First-principles data

With HSE06 (partly with r²SCAN force constants) + T-matrix and Boltzmann transport, we obtain for Al on the C site (Al_C) in 4H-silicon carbide (4H polytype, hexagonal (h) C site, charge +4, 1 unpaired electron, Al relaxed off the site, like an interstitial beside a vacancy, no free-carrier scattering, averaged over directions) (remark: the same calculation in r2SCAN missed its lab check on dopants that give free carriers; the defect's scattering is probably a little low; leaves out scattering by the defect's spin or reorientation; rough, as its electronic state depends on the k-points) a lattice contribution to the thermal conductivity at room temperature with 1 × 10¹⁷ defects per cm³ of 466 W/(m·K), a phonon thermal conductivity at room temperature and a defect density of 1 × 10¹⁸ cm⁻³ of 429 W/(m·K), a 300 K lattice thermal conductivity at a defect density of 1E19 cm-3 of 293 W/(m·K) and a κ_ph (T = 300 K, N_def = 1 × 10²⁰ cm⁻³) of 125 W/(m·K).